Calculated properties

compound & space group & system & method & remark & result & measured \\
\hline
Cd4Zn3S6Se & R3m & neutral S vacancy (site 6 of 6), 42-atom cell & HSE06 hybrid DFT & - & mean outward shift of the defect site's first shell of neighbours -0.310 Å; largest shift of a host atom 0.467 Å & - \\
CoPdSb$_2$(10$\bar{1}$0) surface & P$\bar{3}$m1, trigonal & 13.7 Å thick layer & r2SCAN+rVV10 & - & work function 4.79 eV & - \\
Cd$_3$Hg$_2$Te$_5$ & Imm2, orthorhombic & - & vdW-DF3-opt2 & doubtful: it includes the strain energy of another functional's geometry & energy of formation -0.25 eV per atom & - \\
BaPdTe & I41md & - & PET-OMat-S (machine-learned potential) & - & volume 30.2 Å³ per atom & - \\
Pt$_4$S$_2$Se$_3$Te$_3$ & Pm, monoclinic & neutral vacancy on the Se sublattice (V$_\text{Se}$) (site 1 of 3), 24-site supercell & rMS-RPBEl & - & density of states within about 0.4 eV of the Fermi level 0.303 states/eV per atom & - \\
Mg$_3$La$_4$Y(1 1 0) surface & P4/mmm, tetragonal & 13.6 Å thick layer & r2SCAN+SOC & doubtful: it includes the strain energy of another functional's geometry & surface energy 0.83 J/m² & - \\
VNi$_3$(1 0 0) surface & Pmmn, orthorhombic & 8.1 Å thick layer & HSE06 hybrid DFT & doubtful: it includes the strain energy of another functional's geometry & surface energy 2.36 J/m² & - \\
Ba$_3$CaMg & Cmcm, orthorhombic & - & r2SCAN meta-GGA & - & volume 51.7 Å³ per atom & - \\
ZrMnIrSi & F$\bar{4}$3m, cubic & - & HSE06 hybrid DFT & - & hole mass (harmonic mean over directions) 0.344 m_e & - \\
Hf$_2$ZrVN$_4$(11$\bar{2}$0) surface & R3m, rhombohedral & 4.7 Å thick layer & GGA-PBEsol & - & density of states within about 0.2 eV of the Fermi level 0.613 states/eV per atom & - \\
Sr$_2$Mg$_5$In$_3$ & P$\bar{4}$m2, tetragonal & - & r2SCAN+SOC & - & density of states within about 0.4 eV of the Fermi level 0.443 states/eV per atom & - \\
Al$_4$NP$_2$As & Pmm2, orthorhombic & - & r2SCAN meta-GGA & - & lattice constant a 3.697 Å; lattice constant b 7.523 Å; lattice constant c 5.151 Å; density 3.000 g/cm³; mean distance to the nearest neighbour 2.153 Å; mean distance from As to its 4 nearest neighbours 2.433 Å & - \\
TiO$_2$ & P6$_3$/mmc, hexagonal & - & G0W0+BSE & - & binding energy of the lowest direct exciton 1.073 eV; energy of the lowest bright exciton 5.327 eV; refractive index at 589 nm with excitons 1.788 & TiO2 (phase not stated): refractive index 2.7 (in the visible); TiO2 (rutile, P42/mnm): exciton binding energy 6 meV \\
Au5Zn2Al2 & C2/m & (001) surface, 5.2 Å film & HSE06 hybrid DFT & - & density of states within about 0.2 eV of the Fermi level 0.250 states/eV per atom & - \\
2H-TaS$_2$ & - & Zr incorporated on the Ta sublattice (Zr$_\text{Ta}$), 1/8 substitution & r2SCAN+D3(BJ) & doubtful: the cells may differ in a second way, such as a distortion that only some of them made, so their differences needn't come from the stated change & density of states within about 0.4 eV of the Fermi level 0.525 states/eV per atom & - \\
MgGeO$_3$ ilmenite & - & W incorporated on the Ge sublattice (W$_\text{Ge}$), 1/8 substitution & GGA-PBEsol & - & substitution energy 1.50 eV & - \\